K₆Si₂O₇ (space group P2₁/c), +2.4% [010] uniaxial strain, lateral dimensions fixed | GGA-PBEsol | E_strained − E_unstrained: 2.423 meV atom⁻¹ | uniaxial stress σ (positive in tension): 1.865 GPa
orthorhombic tridymite (silicon(IV) oxide) (space group C222₁), +2% (001) biaxial strain | RPBE | E_strained − E_unstrained: 2.606 meV atom⁻¹ | mean in-plane normal stress in the tension-positive convention: 1.443 GPa
ordered Ge₀.₇₅Si₀.₂₅ (space group R3m), -2.25% (0001) biaxial strain, out-of-plane dimension fixed | DFT-LDA | E_strained − E_unstrained: 14.72 meV atom⁻¹ | mean in-plane normal stress in the tension-positive convention: -5.207 GPa
Th₂SbN₂ (space group I4/mmm), -1% (001) biaxial strain | CHGNet 0.3.0 (machine-learned potential) | E_strained − E_unstrained: 1.936 meV atom⁻¹ | mean in-plane normal stress in the tension-positive convention: -1.410 GPa
Fe2Co4InSi (space group R-3m), +1% biaxial strain in the (0001) plane | MACE-MPA-0 (machine-learned potential) | E_strained − E_unstrained: 2.782 meV atom⁻¹ | mean in-plane normal stress in the tension-positive convention: 3.623 GPa
BaSrTi2O6 (space group I4mm), -1.2% biaxial strain in the (001) plane | GGA-PBE | E_strained − E_unstrained: 3.121 meV atom⁻¹ | mean in-plane normal stress in the tension-positive convention: -3.141 GPa
Ni₃Co₄Mn (space group P-4m2), +2% [001] uniaxial strain, lateral dimensions fixed | SevenNet-l3i5 (machine-learned potential) | E_strained − E_unstrained: 3.356 meV atom⁻¹ | uniaxial stress σ (positive in tension): 4.845 GPa
AlAgPtRu₂ (space group I4mm), +3% axial strain in the [110] direction | WC (remark: doubtful) | E_strained − E_unstrained: 6.239 meV atom⁻¹
ordered MoS₀.₇₅SeTe₀.₂₅ (space group Pm), +1% axial strain in the [010] direction | PBE+D3(BJ) | E_strained − E_unstrained: 0.986 meV atom⁻¹ | uniaxial stress σ (positive in tension): 1.744 GPa
cubic Laves phase Ir₂Sc, +1.6% (110) biaxial strain, out-of-plane dimension fixed | MACE-MPA-0 (machine-learned potential) | E_strained − E_unstrained: 12.56 meV atom⁻¹ | mean in-plane normal stress in the tension-positive convention: 7.143 GPa
Ru₂NbTi (space group Pmma), -2% (001) biaxial strain | PET-OMAD-S (machine-learned potential) | E_strained − E_unstrained: 10.51 meV atom⁻¹ | mean in-plane normal stress in the tension-positive convention: -5.623 GPa
1T-HfS2 (space group P-3m1), +1.5% shear strain between [1-100] and [0001] | PBE+D3(BJ) | E_strained − E_unstrained: 0.185 meV atom⁻¹ | shear stress τ: 0.188 GPa
Nb₂AgLiO₆ (space group R3), +3.6% (0001) biaxial strain, out-of-plane dimension fixed | GGA-PBE | E_strained − E_unstrained: 27.26 meV atom⁻¹ | mean in-plane normal stress in the tension-positive convention: 9.089 GPa
ordered Zn₀.₅Cd₀.₅Ga₂O₄ (space group F-43m), -4.5% (001) biaxial strain | SevenNet-l3i5 (machine-learned potential) | E_strained − E_unstrained: 24.85 meV atom⁻¹ | mean in-plane normal stress in the tension-positive convention: -8.051 GPa
Sn₃SiGe₂ (space group Imm2), +2% (001) biaxial strain, out-of-plane dimension fixed | GFN1-xTB (tight binding) | E_strained − E_unstrained: 9.804 meV atom⁻¹ | mean in-plane normal stress in the tension-positive convention: 2.599 GPa
Cd₅ZnTe₆ (space group P31m), +2% (0001) biaxial strain, out-of-plane dimension fixed | GGA-PBEsol | E_strained − E_unstrained: 7.644 meV atom⁻¹ | mean in-plane normal stress in the tension-positive convention: 1.783 GPa
Au4In3Sn (space group Pmm2), +1.5% biaxial strain in the (010) plane | PET-OMat-S (machine-learned potential) | E_strained − E_unstrained: 1.155 meV atom⁻¹ | mean in-plane normal stress in the tension-positive convention: 0.522 GPa
Ti₂BiLiO₆ (space group R3), +1.5% (0001) biaxial strain | PET-OMAD-S (machine-learned potential) | E_strained − E_unstrained: 4.123 meV atom⁻¹ | mean in-plane normal stress in the tension-positive convention: 3.893 GPa
V₃Sb₂ (space group R-3m), +2% (0001) biaxial strain, out-of-plane dimension fixed | MACE-MPA-0 (machine-learned potential) | E_strained − E_unstrained: 11.19 meV atom⁻¹ | mean in-plane normal stress in the tension-positive convention: 4.749 GPa
RuCo5 (space group C2/m), -3% biaxial strain in the (100) plane, other dimensions held | PET-OMat-S (machine-learned potential) | E_strained − E_unstrained: 26.37 meV atom⁻¹ | mean in-plane normal stress in the tension-positive convention: -12.35 GPa
Mo₄Ti₄C₅ (space group Cm), -1% (010) biaxial strain | PET-OMAD-S (machine-learned potential) | E_strained − E_unstrained: 3.252 meV atom⁻¹ | mean in-plane normal stress in the tension-positive convention: -4.419 GPa
Ni₂FeMo (space group Pmmm), +1% (001) biaxial strain | MACE-MPA-0 (machine-learned potential) | E_strained − E_unstrained: 2.762 meV atom⁻¹ | mean in-plane normal stress in the tension-positive convention: 3.572 GPa
Sn₂NiCu₅ (space group Pmm2), +2.4% [001] uniaxial strain, lateral dimensions fixed | DFT-LDA (remark: doubtful) | E_strained − E_unstrained: 3.688 meV atom⁻¹
ordered ZnS₀.₅Se₀.₅ (space group P3m1), -0.75% (0001) biaxial strain | PET-MAD-S 1.6 (machine-learned potential) | E_strained − E_unstrained: 1.017 meV atom⁻¹ | mean in-plane normal stress in the tension-positive convention: -1.034 GPa